Computed values

compound	symmetry	method	density of states within about 0.2 eV of the Fermi level [states/eV per atom]
tetragonal calcium platinum gallium silicide CaPt2GaSi	P4/nmm, #129	DFT (r2SCAN)	0.524